r²SCAN+rVV10 gives In<sub>2</sub>Sr<sub>3</sub>As<sub>4</sub> in Pnnm, #58 a formation energy of -1.07 eV per atom.
DFT-r2SCAN gives CuPdBa<sub>2</sub>N in P4/mmm, #123 a formation energy of -0.44 eV per atom.
r²SCAN+rVV10 predicts that Pa<sub>3</sub>CeCs<sub>3</sub>Se<sub>8</sub> in R-3m, #166 has a formation energy of -1.68 eV per atom.
DFT-r2SCAN predicts that Ag<sub>2</sub>RhCa<sub>6</sub> in P-62m, #189 has a formation energy of -0.29 eV per atom.
r²SCAN+U predicts that VGa<sub>2</sub>NiO<sub>6</sub> in C2/c, #15 has a formation energy of -2.06 eV per atom.
r²SCAN+rVV10 gives TcC<sub>3</sub>O<sub>3</sub>Cl in I-43m, #217 a formation energy of -0.90 eV per atom.
r²SCAN+U predicts that Ba2NpHfO6 in C2/m has a formation energy of -3.58 eV per atom.
r²SCAN+rVV10 predicts that C18H16Cl2N4Pd in P-1 has a formation energy of -0.07 eV per atom.
r²SCAN+rVV10 gives PuCl<sub>4</sub>F in I4/m, #87 a formation energy of -2.07 eV per atom.
DFT-r2SCAN predicts that Sn<sub>2</sub>Mg<sub>3</sub>Sr in C2/m, #12 has a formation energy of -0.43 eV per atom.
DFT-r2SCAN gives TaFeRhAl in F-43m a formation energy of -0.56 eV per atom.
r²SCAN+rVV10 predicts that VOF<sub>3</sub> in Cm, #8 has a formation energy of -2.88 eV per atom.
DFT-r2SCAN gives SrLa2ZrO6 in R3 a formation energy of -3.57 eV per atom.
r²SCAN+rVV10 gives Ge3S2Cl2 in C2/m a formation energy of -0.51 eV per atom.
DFT-r2SCAN predicts that Ga<sub>4</sub>Mg<sub>4</sub>Ba<sub>3</sub> in Immm, #71 has a formation energy of -0.31 eV per atom.
r²SCAN+rVV10 predicts that C<sub>12</sub>H<sub>14</sub>O<sub>7</sub> in P2<sub>1</sub>, #4 has a formation energy of -0.42 eV per atom.